Computed values

[LAK on r2SCAN geometries] InGaZnO4 (amorphous, low density, 5.24 g/cm³), O atom (of a hydroxyl; neighbours Ga at 1.85 Å (which has 4 O), Zn at 2.04 Å (3 O); H at 0.984 Å; 0.98 Å from the defect) at interstitial H (charge -1; as a hydroxyl; nearest metals Ga at 2.3 Å, Zn at 2.6 Å, Ga at 2.7 Å, Ga at 3.0 Å and In at 3.6 Å) (remark: such values missed their lab check; a learned potential made the glass; metals trap two of the electrons, and in HSE06 such forms are almost never as stable as charge +1): nuclear quadrupole coupling constant C_Q of ¹⁷O = 6.88 MHz, quadrupole asymmetry parameter η = 0.56